{"compound": "Zr2TiSnTe8", "space_group": "P2/m, #10", "method": "r2SCAN+D3(BJ)", "unit cell dimension a [angstrom]": 6.617, "unit-cell edge length b [angstrom]": 8.030, "lattice constant c [angstrom]": 6.933, "mass per unit volume [g/cm³]": 6.176, "avg. NN distance r_NN [angstrom]": 2.832, "∠(a, c) of the conventional cell [°]": 90.56}
{"compound": "Pd3Ni(0001) slab", "space_group": "P63/mmc, #194", "system": "t_film = 8.8 Å", "method": "r²SCAN", "remark": "doubtful: the cells may be in different spin or electronic states, so their differences needn't come from the stated change", "density of states within about 0.2 eV of the Fermi energy [states/eV per atom]": 1.049, "spin polarisation near the Fermi level [%]": -57.34}
{"compound": "KBr2(010) slab", "space_group": "C2/m, #12", "system": "t_film = 9.8 Å", "method": "GGA-PBEsol", "ionization potential (IP) [eV]": 6.14}
{"compound": "ordered Zr0.5Ti1.5C", "space_group": "P-3m1, #164", "system": "neutral Ti monovacancy, 36-atom supercell, referenced to the pure elements", "method": "rev-vdW-DF2", "remark": "doubtful: it includes the strain energy of another functional's geometry", "defect formation energy [eV]": 4.37}
{"compound": "FeNi4Zn3", "space_group": "P4/mmm", "method": "r²SCAN", "density of states within about 0.4 eV of the Fermi energy [states/eV per atom]": 0.480, "spin polarisation near the Fermi level [%]": -32.62, "largest atomic spin magnetic moment [μB]": 3.007}
{"compound": "chalcopyrite CuGaTe2", "system": "Mo substitutional on Ga, 1 out of 10", "method": "r2SCAN+rVV10", "remark": "doubtful: it includes the strain energy of another functional's geometry", "substitution energy [eV]": 2.51}
{"compound": "In6Se5S", "space_group": "P3m1, #156", "system": "Ga substitutional on In (site 2 of 6), 1 out of 18", "method": "HSE06+D3(BJ)", "calculated largest eigenvalue gap in the neighborhood of the Fermi level [eV]": 1.204, "calculated HOMO-LUMO gap [eV]": 1.204}
{"compound": "CoCrFeO4", "space_group": "Imma", "system": "neutral O vacancy (next to 1 Co, 2 Cr and 1 Fe), 28-atom cell, from the pure elements", "method": "r²SCAN", "remark": "not the ground state", "defect formation energy [eV]": 5.07}
{"compound": "A15 Ti3Ir", "system": "Mg substitutional on Ir, 1 out of 8", "method": "HSE", "substitution energy [eV]": 3.35}
{"compound": "Au8CuGe2", "space_group": "C2/m", "system": "(010) surface, 16.0 Å film", "method": "HSE", "remark": "doubtful: it includes the strain energy of another functional's geometry", "surface energy γ [J m-2]": 0.78}
{"compound": "HfLi4Hg", "space_group": "C2/m, #12", "method": "GGA-PBEsol", "polycrystalline shear wave velocity [km s⁻¹]": 1.453, "Θ_D (elastic) [K]": 184.5}
{"compound": "ScRhAs(10-10) slab", "space_group": "P-62m, #189", "system": "t_film = 5.7 Å", "method": "r2SCAN+SOC", "workfunction [eV]": 3.64}
{"compound": "FrInO2", "space_group": "I-42d, #122", "system": "neutral Fr monovacancy, 32-atom supercell, referenced to the pure elements", "method": "GGA-PBEsol", "defect formation energy [eV]": 3.51}
{"compound": "Co6Mg3Al2Si", "space_group": "Immm, #71", "method": "SevenNet-l3i5 (machine-learned potential)", "VRH shear modulus G [GPa]": 62.24, "E_Hill [GPa]": 164.0, "highest phonon frequency at q = 0 for the cell used in the calculation [cm⁻¹]": 343.3, "alloy formation enthalpy from the Fm-3m parent compounds Co2MgSi and Co2MgAl [meV/atom]": -21.06, "Hill-averaged Poisson ratio": 0.318, "longitudinal sound speed in the polycrystalline material [km s⁻¹]": 6.338}
{"compound": "ZrNiGe(100) slab", "space_group": "Pnma, #62", "system": "t_film = 6.5 Å", "method": "LDA", "remark": "doubtful: it includes the strain energy of another functional's geometry", "surface energy γ [J m-2]": 2.43}
{"compound": "HfWTi2C4", "space_group": "R-3m", "system": "P substituting for C (next to 3 Hf and 3 Ti), 1 in 16", "method": "HSE", "remark": "doubtful: it includes the strain energy of another functional's geometry", "substitution energy [eV]": 1.07}
{"compound": "InSbSeTe2", "space_group": "R-3m, #166", "method": "SevenNet-l3i5+D3(BJ) (machine-learned potential)", "mean atomic volume [Å^3/atom]": 28.7}
{"compound": "PbSn2S2Se", "space_group": "Cmc21", "system": "(100) surface, 11.3 Å film", "method": "GGA-PBEsol", "avg. NN distance r_NN [angstrom]": 2.693, "geometric slab thickness excluding atomic radii [angstrom]": 9.883, "shortest interatomic distance [angstrom]": 2.583}
{"compound": "Sc2SnAs", "space_group": "R-3m", "system": "neutral Sc-on-Sn antisite, 28-atom cell, from the pure elements", "method": "GGA-PBEsol", "defect formation energy [eV]": 2.05}
{"compound": "Nb12BiSb3", "space_group": "Fm-3", "method": "PET-MAD-S 1.6 (machine-learned potential)", "mean atomic volume [Å^3/atom]": 18.7}
{"compound": "Ti5Ru6Sb(001) slab", "space_group": "Immm, #71", "system": "t_film = 13.0 Å", "method": "r²SCAN", "workfunction [eV]": 4.68}
{"compound": "CoNi2Al2(001) slab", "space_group": "I4/mmm, #139", "system": "t_film = 21.5 Å", "method": "r²SCAN", "avg. NN distance r_NN [angstrom]": 2.420, "geometric slab thickness excluding atomic radii [angstrom]": 20.06, "shortest interatomic distance [angstrom]": 2.399}
{"compound": "Y2Cu2O5(010) slab", "space_group": "C2/m, #12", "system": "t_film = 7.8 Å", "method": "SevenNet-0 (machine-learned potential)", "surface energy γ [J m-2]": 1.00}
{"compound": "Sc6Sn2N(111) slab", "space_group": "Fm-3m, #225", "system": "t_film = 10.3 Å", "method": "LDA", "workfunction [eV]": 4.02}